First-principles data

Within GW (G0W0 from HSE06), K2MnGeF6 (R-3, #148) (-2% biaxial strain in the (0001) plane) is found to have a calculated band gap of 5.81 eV.
Within DFT-HSE06, YSb (Pm-3m, #221) (on the lattice of LaSb) is found to have a calculated band gap of 0.00 eV.